Simulation summary

| crystal | system | method | remark | bond length N-Si [Å] | bond length N-Co (to the surface) [Å] | height above the adsorbate-free surface's top heavy atom [Å] |
|---|---|---|---|---|---|---|
| bare (0001)-oriented cobalt surface | N atom (bonded to 3 Si, and to Co of the surface) of intact adsorbed trisilylamine, coverage = 1.19/nm2 | r2SCAN+rVV10 | at best metastable, as a reacted form is lower | 1.79 | 2.20 | 2.2 |